DFT results

We ran DD-r2SCAN on Fe$_{\mathrm{Si}}$ in β-Si$_3$N$_4$ (M$_{tot}$ = 5 μ_B at q = -1, M$_{tot}$ = 4 μ_B at q = -2) (remark: such values missed their lab check) and found that its emission bandwidth at 0 K for electron capture by a center of charge -1 is 0.58 eV and its FWHM at 0 K of the luminescence from hole capture by a centre of charge -2 is 0.59 eV.

When the V$_{\mathrm{O}}$-Zr$_{\mathrm{Hf}}$ associate in monoclinic HfO$_2$ (3-fold Hf-coordinated O site, mean distance 2.08 Å, total magnetic moment 1 μB for q = +1 and 0 μB for q = 0, metastable configuration for q = 0) is calculated with HISS (remark: such values missed their lab check), the emission bandwidth at 0 K for electron capture by a center of charge +1 is 0.48 eV.

We ran DD-r2SCAN on Cd$_{\mathrm{Si}}$ in zincblende Si$_{0.5}$Ge$_{0.5}$ (atomically ordered alloy, net magnetization 2 μB/cell (q = 0), 1 μB/cell (q = -1)) (remark: the spin is unsure; such values missed their lab check) and found that its emission bandwidth at 0 K for electron capture by a center of charge 0 is 0.07 eV and its FWHM at 0 K of the luminescence from hole capture by a centre of charge -1 is 0.06 eV.

We ran DD-r2SCAN on the V$_{\mathrm{Ga}}$-Sc$_{\mathrm{Ga}}$ associate in wurtzite GaN (M$_{tot}$ = 2 μ_B at q = +1, M$_{tot}$ = 3 μ_B at q = 0) (remark: may be a broken-symmetry spin state; the spin is unsure; the pair isn't bound at some charges; such values missed their lab check) and found that its emission bandwidth at 0 K for electron capture by a center of charge +1 is 0.32 eV.

When Ag$_{\mathrm{Si}}$ in diamond cubic Si (M$_{tot}$ = 2 μ_B at q = +1, M$_{tot}$ = 1 μ_B at q = 0) is calculated with r²SCAN (remark: the spin is unsure; such values missed their lab check), the emission bandwidth at 0 K for electron capture by a center of charge +1 is 0.05 eV.

We ran HISS on Ag$_{\mathrm{i}}$ in low quartz (SiO$_2$) (spin magnetic moments of 1 and 0 μB in charge states 0 and -1, respectively, metastable in charge state 0) (remark: one charge is never the lowest (negative U); such values missed their lab check) and found that its emission bandwidth at 0 K for electron capture by a center of charge 0 is 0.65 eV and its FWHM at 0 K of the luminescence from hole capture by a centre of charge -1 is 0.61 eV.

We ran r²SCAN on N$_{\mathrm{i}}$ in 4H-SiC in #186 (M$_{tot}$ = 0 μ_B at q = +1, M$_{tot}$ = 1 μ_B at q = 0) (remark: such values missed their lab check) and found that its emission bandwidth at 0 K for electron capture by a center of charge +1 is 0.45 eV.

When As$_{\mathrm{Ga}}$ in zincblende GaAs in #216 (M$_{tot}$ = 1 μ_B at q = +1, M$_{tot}$ = 0 μ_B at q = 0) is calculated with DD-r2SCAN (remark: this level is far from its measurements; such values missed their lab check), the emission bandwidth at 0 K for electron capture by a center of charge +1 is 0.12 eV and the FWHM at 0 K of the luminescence from hole capture by a centre of charge 0 is 0.11 eV.

When Cr$_{\mathrm{Ga}}$ in monoclinic Ga$_2$O$_3$ (Ga site type: 6 × O at mean 2.00 Å, spin polarization 2 μB at q = +1 and 3 μB at q = 0) is calculated with DD-r2SCAN (remark: such values missed their lab check), the emission bandwidth at 0 K for electron capture by a center of charge +1 is 0.62 eV.

We ran HISS on Co$_{\mathrm{Hf}}$ in ordered Hf$_{0.5}$Zr$_{0.5}$O$_2$ in #7 (M$_{tot}$ = 3 μ_B at q = -2, M$_{tot}$ = 2 μ_B at q = -3) (remark: a lower electronic state was found; the host also self-traps holes; such values missed their lab check) and found that its FWHM at 0 K of the luminescence from hole capture by a centre of charge -3 is 0.52 eV.

We ran HISS on Rh$_{\mathrm{Al}}$ in sapphire (Al$_2$O$_3$) (M$_{tot}$ = 1 μ_B at q = +1, M$_{tot}$ = 0 μ_B at q = 0) (remark: such values missed their lab check) and found that its emission bandwidth at 0 K for electron capture by a center of charge +1 is 0.73 eV and its FWHM at 0 K of the luminescence from hole capture by a centre of charge 0 is 0.72 eV.